Crystal & Symmetry & Functional & Remark & Highest-frequency Γ mode without LO–TO splitting [cm⁻¹] \\
\hline
CuBSe$_2$ & Pna2$_1$ & SevenNet-l3i5 (machine-learned potential) & without LO-TO splitting & 589 \\